## intermediate in the gas-phase protonolysis reaction Ta(OH)2I3 + H2O → Ta(OH)3I2 + HI, singlet state, with the old H-O and the new Ta-O as its only reacting bonds
ωB97X-D3(BJ) results
entropy with respect to the infinitely separated reactants (298 K, 1 bar): -136.3 J/(mol K)
total Hirshfeld charge of the reactant 1 fragment: -0.12 e

## intermediate of the gas-phase ligand exchange MoO2(acac)2 + BH3 → MoH(O)2(acac) + BH2OC(CH3)(CHC(CH3)(O)), singlet, with both the old and the new bonds; acac: acetylacetonate
ωB97X-D3(BJ) results
entropy with respect to the infinitely separated reactants (298 K, 1 bar): -157.4 J/(mol K)
total Hirshfeld charge of the reactant 1 fragment: 0.33 e

## post-reactive complex in the gas-phase reaction of NbH2F3 with H2 to give NbH3F2 and HF, total electron spin 0
ωB97X-D3(BJ) results
entropy with respect to the infinitely separated reactants (298 K, 1 bar): -84.9 J/(mol K)
total Hirshfeld charge of the reactant 1 fragment: -0.11 e

## the product complex of the gas-phase protolysis Rh(CH2CHCH2)3 + PH3 → Rh(CH2CHCH2)2(PH2) + CH3CHCH2, singlet
ωB97X-D3(BJ) results
entropy with respect to the infinitely separated reactants (298 K, 1 bar): -155.6 J/(mol K)
total Hirshfeld charge of the reactant 1 fragment: 0.19 e